First-principles data

Calculations on TiCuGeSi (P4/nmm) with DFT (r2SCAN) yield a lattice parameter a of 3.607 Å and a lattice parameter c of 8.724 Å. Calculations on Co2PdNi4 (R3m) with DFT (PBEsol) yield a lattice parameter a of 2.515 Å, a lattice parameter c of 42.67 Å, a density ρ of 9.786 g/cm3, a nearest-neighbor distance averaged over all atoms of 2.448 Å and a minimum distance between any two atoms of 2.422 Å.